{"formula": "OH-terminated α-cristobalite SiO2(101) with 4.9 single Si-OH groups per nm²", "case": "band of the Si-O stretch of OH bonded to Si (2 modes per cell) at the reacting site after the step O-HfBr3* + NH3 → O-HfBr2(NH2)* + HBr (earlier: HfBr4 binds at O-H and loses Br as HBr), 1.6 nm² cell", "xc": "r2SCAN+rVV10", "remark": "not checked against measurements; the product may have lower forms", "I_IR per cell (E ⊥ surface) [km/mol]": 55}